DFT results

monoclinic O8Ti4V in C2/m, neutral O vacancy defect (next to 2 Ti and 1 V), 26-atom cell; DFT (r2SCAN); electronic DOS in a window of about ±0.4 eV centered on the Fermi energy: 0.356 states/eV per atom; spin polarisation in the vicinity of the Fermi level: 8.72 %; net spin magnetic moment per cell: 4.665 μB; largest local spin magnetic moment μ_spin: 1.810 μB
InSn2Sb3 in I4/mmm, Te substituting for Sb (next to 1 In and 5 Sn), 1 in 15; DFT (r2SCAN); electronic DOS in a window of about ±0.4 eV centered on the Fermi energy: 0.437 states/eV per atom